BiAs3Se2Te4 [Imm2] was studied in r2SCAN meta-GGA, where its energy of formation equals 0.10 eV per atom. Within DFT-LDA, In6SbBi [P-6m2, hexagonal] (remark: doubtful: it includes the strain energy of another functional's geometry) is found to have an energy of formation of 0.16 eV per atom.